Calculated properties

GaN, Be atom occupying a Ga lattice site next to an As atom occupying a N lattice site (Be(Ga)–As(N)), q = 0, point group Cs by r2SCAN → mean distance from Be to 3 N neighbours (for the defect's Be) 1.731 Å, net spin moment 1 μB